Simulation summary

| Formula | Symmetry | Case | Method | Remark | Result |
|---|---|---|---|---|---|
| HfZr4C2N3 | Cm | neutral Zr vacancy (site 2 of 4), 30-atom cell | r2SCAN+rVV10 | - | density of states within about 0.4 eV of the Fermi level 0.199 states/eV per atom |
| Pd2 Si1 | #225 | - | DFT (r2SCAN) | doubtful: the average over energy may be far from the value at the Fermi level itself, and can even change the other way | density of states within about 0.4 eV of the Fermi level 0.436 states/eV per atom |
| Al1 Mo1 Ru2 | #225 | substitutional Re on the Mo site (Re$_{Mo}$), 1 out of 8 | revPBE | doubtful | density of states within about 0.4 eV of the Fermi level 0.807 states/eV per atom |
| Bi7Sb | R-3m | far pair | DFT-PBEsol | doubtful | density of states within about 0.4 eV of the Fermi level 0.218 states/eV per atom |
| WRuIr2O8 | Cmmm | - | optB88-vdW | - | density of states within about 0.4 eV of the Fermi level 0.387 states/eV per atom |
| 1T-TiSe2 | P-3m1 | Sn substituting for Ti, 1 in 9 | optB88-vdW | - | density of states within about 0.4 eV of the Fermi level 0.362 states/eV per atom |
| Hf1 S2 Se2 Ta1 | #6 | neutral S vacancy (V$_{S}$) (next to 1 Hf and 2 Ta), cell size N$_{atoms}$ = 24 | DFT-PBE | - | density of states within about 0.4 eV of the Fermi level 0.328 states/eV per atom |
| Ge3 Ni1 Pt3 Si1 | #6 | - | DFT-PBEsol | - | density of states within about 0.4 eV of the Fermi level 0.296 states/eV per atom; shear modulus (Hill average) 65.49 GPa; Young's modulus (Hill average) 173.9 GPa |
| C3 Ta2 Zr1 | #164 | neutral C vacancy (V$_{C}$) (next to 3 Ta and 3 Zr), cell size N$_{atoms}$ = 24 | DFT-PBE | - | density of states within about 0.4 eV of the Fermi level 0.315 states/eV per atom |
| B2 La1 Rh3 | #191 | neutral La vacancy (V$_{La}$), cell size N$_{atoms}$ = 36 | DFT-PBEsol | - | density of states within about 0.4 eV of the Fermi level 0.412 states/eV per atom |
| Au1 Cu1 Sn2 | #164 | - | DFT-PBEsol | - | density of states within about 0.4 eV of the Fermi level 0.344 states/eV per atom |
| Bi1 Pt1 Te1 | #198 | neutral Bi antisite on the Pt site (Bi$_{Pt}$), cell size N$_{atoms}$ = 24 | DFT (r2SCAN) | - | density of states within about 0.4 eV of the Fermi level 0.377 states/eV per atom |